Simulation summary

PBEsol (partly with r2SCAN force constants) + T-matrix predicts that a vacancy on C's site in 4H-SiC (space group P63mc) (4H polytype, hexagonal (h) C site, charge +2) (remark: not checked against measurements; the defect's scattering is probably a little low; a charged defect's resonance can depend on the cell's size; from a small supercell, whose images affect the defect strongly; a lower structure may have been missed; this charge state may not be the stable one) has a first (lowest) phonon-scattering resonance frequency, from phase shifts, whether sharp or broad of 5.4 THz.